Calculated properties

- LaCuOSe (space group P4/nmm), -1% biaxial strain in the (001) plane: PBE (001) out-of-plane strain 1.135 %
- ZrHfO4 (space group P-4m2), +2% biaxial strain in the (001) plane: PBE (001) out-of-plane strain -0.724 %
- Sn2MgO3 (space group P4/nmm), -2.25% biaxial strain in the (001) plane: rev-vdW-DF2 (001) out-of-plane strain 2.158 %
- Fe3Ni2 (space group P4/mmm), -1% biaxial strain in the (001) plane: PBEsol (001) out-of-plane strain 0.882 %
- MoSiC2 (space group P-4m2), +2% biaxial strain in the (001) plane: PBE (001) out-of-plane strain -1.833 %
- MnFeCo3Pd3 (space group P4mm), +1.6% biaxial strain in the (001) plane: PBE (001) out-of-plane strain -2.344 %
- CuO (space group P42/mmc), -1.5% biaxial strain in the (001) plane: PBE (001) out-of-plane strain 1.175 %
- Au3Cu4 (space group Imm2), -2% biaxial strain in the (001) plane: PBEsol (remark: doubtful) (001) out-of-plane strain 3.249 %